Simulation summary

According to HISS, a Ga vacancy with added 2 H near the interface of Al2O3 on As-terminated In0.5Ga0.5As(001) (d = 5.4 Å into In0.5Ga0.5As, interface 1: upper As-term. In0.5Ga0.5As(001)/Al2O3) (remark: one site in one model; the same calculation in HSE06 missed its lab check) has a trap energy E_T − E_V for the +1/-1 transition, with respect to the In0.5Ga0.5As valence band of 0.14 eV.